* hexagonal ThFeP (space group P6$_3$/mmc, No. 194): r²SCAN volume 18.9 Å³ per atom
* KNa13Ra7Ba14Hg7As14S14 (space group P3): HSE06 calculated band gap 1.63 eV
* orthorhombic Cs$_2$HfS$_4$ (space group Pbca, No. 61): r2SCAN+rVV10 bulk modulus 24 GPa
* orthorhombic MgB$_2$C$_2$(001) (space group Cmce, No. 64): r²SCAN (remark: on (001), C next to Mg, H to C) energy of CH4's fragments side by side in r2SCAN -1.08 eV
* orthorhombic La$_4$Cu$_2$Te$_3$ (space group Cmc2$_1$, No. 36): r²SCAN energy of formation -1.27 eV per atom
* orthorhombic La$_3$NTe$_3$(001) (space group Cmce, No. 64): r2SCAN+rVV10 surface energy 0.48 J/m²
* Ruddlesden–Popper Gd$_2$Ti$_2$O$_5$S$_2$: r²SCAN energy of formation -3.17 eV per atom
* monoclinic Ra$_2$P$_2$S$_6$ (space group P2$_1$/c, No. 14): r2SCAN+rVV10 bulk modulus 28 GPa
* monoclinic GdCu$_8$Mg$_3$VSi$_3$Te$_4$Se$_{12}$ (space group Pm, No. 6): r²SCAN energy of formation -0.62 eV per atom
* monoclinic ScIn$_2$F$_7$(001) (space group Cm, No. 8): r²SCAN surface energy 0.35 J/m²
* orthorhombic InWO$_4$ (space group Cmmm, No. 65), element: O: r2SCAN+U energy of a vacancy of O in a face 4.28 eV
* triclinic Ba$_{24}$AgIn$_{16}$P$_{31}$ (space group P1, No. 1): r²SCAN volume 30.6 Å³ per atom
* tetragonal Li$_2$O (space group P4$_2$/mnm, No. 136): HSE06 calculated band gap 5.21 eV [experiment: Li2O (Fm-3m): band gap = 8.0 eV (single crystal)]
* triclinic Li$_4$Mg$_2$GeSi$_3$Te$_4$S$_8$ (space group P1, No. 1): r²SCAN (remark: with spin-orbit coupling) energy above competing phases 81 meV/atom
* Mo3As4 (space group P63/m): r2SCAN+rVV10 density 7.18 g/cm³, energy above competing phases 77 meV/atom, cohesive energy 4.56 eV/atom, states at Fermi level 0.37 per eV per atom
* InSn3 (space group I-42d): HSE06+D3 calculated band gap 0.00 eV